We ran HSE06 on NiYSb in F-43m, no. 216 and found that its calculated minimum direct energy gap is 1.54 eV.